rhombohedral MnNiF6 (space group R-3), Sn_Mn center, 1 in 4 | HSE06 | calculated width of the largest electronic gap close to E_F: 3.448 eV | calculated E_LUMO − E_HOMO: 3.448 eV | total magnetization of the cell: 17 Bohr magnetons | maximum local spin moment: 2.956 Bohr magnetons
rhombohedral Ga2Al3PAs4 (space group R3m), Zn_Al center (site 2 of 3), 1 in 21 | HSE06 | calculated width of the largest electronic gap close to E_F: 1.929 eV | calculated E_LUMO − E_HOMO: 0.000 eV